First-principles data

At the OFR2 level, a neutral H interstitial in In5AsSb4 (space group Cm) (30-atom cell, from the pure elements) (remark: doubtful: it includes the strain energy of another functional's geometry) shows a formation energy of 0.9 eV.
According to r2SCAN+D3(BJ)-ATM, the (100) surface of Rb2CdF2Cl2 (space group I4/mmm) (9.1 Å film) has a VBM depth below vacuum of 6.4 eV.
At the vdW-DF2 level, tungsten diarsenide (space group Cmc21, orthorhombic) shows a density of states N(E) averaged over approximately E_F ± 0.2 eV of 0.212 states/eV per atom.
At the TM level, I(Te) in tetragonal indium monotelluride (space group I4/mcm, tetragonal) (substitution level 1/16) shows a computed energy gap between occupied and unoccupied states of 0.000 eV.
According to HSE06, NpOSe (space group P4/nmm, tetragonal) has a magnetization M of 1.0 μB/atom.
According to PBEsol, Sr6Zn5Al (space group Cmmm, orthorhombic) has a density of states N(E) averaged over approximately E_F ± 0.4 eV of 0.670 states/eV per atom, a Hill shear modulus of 19.49 GPa, a Hill-averaged Young's modulus of 47.78 GPa, a polycrystalline Poisson's ratio ν (Hill average) of 0.226, a speed of sound (longitudinal, polycrystalline) of 3.577 km s⁻¹ and a polycrystalline transverse sound velocity of 2.129 km s⁻¹.
According to r2SCAN+SOC, Sb substituting for Ti in TiAl2 (space group Cmmm) (1 in 12) has a density of states N(E) averaged over approximately E_F ± 0.4 eV of 0.465 states/eV per atom.
According to PET-MAD-S 1.6 (machine-learned potential), the (010) face of ordered Cd0.8Hg0.2Se0.2Te0.8 (space group Cm, monoclinic) (6.8 Å thick film) has a surface energy per unit area of 0.3 J/m2.